Simulation summary

formation of CH₂OH* and H* from CH₃OH* on the Ir(111) slab with Cp preadsorbed at a surface density of 1.9 nm⁻², cell cross-section 1.61 nm^2; r2SCAN+rVV10//rev-vdW-DF2 (remark: the same calculation in rev-vdW-DF2 missed its lab check on clean surfaces' barriers; the layer has a lower arrangement that the search missed; it binds differently on the clean surface; the clean surface's cell may differ in width); TS energy shift, covered minus clean surface, gas-referenced: 0.18 eV